[PBE+D3(BJ)] Mo2SSe3 (No. 164): hole conductivity effective mass (directional harmonic mean) = 0.927 m₀
[PBE+D3(BJ)] WSeS (No. 187), -0.75% uniaxial strain along [11-20]: hole conductivity effective mass (directional harmonic mean) = 0.815 m₀, E_strain = 0.767 meV atom⁻¹, stress along the uniaxial loading direction (positive for tension) = -1.681 GPa
[vdW-DF-cx] rhombohedral RbGeI3 (R3m), +1.5% biaxial strain in the (10-10) plane (remark: doubtful: the k-mesh, or the interpolation on it, may be too coarse): hole conductivity effective mass (directional harmonic mean) = 0.086 m₀, E_strain = 1.545 meV atom⁻¹
[r²SCAN] CuGaW2O8 (copper gallium tungsten oxide) (No. 15), -2% biaxial strain in the (100) plane: hole conductivity effective mass (directional harmonic mean) = 2.342 m₀, E_strain = 8.058 meV atom⁻¹, avg. in-plane stress (+ = tension) = -5.760 GPa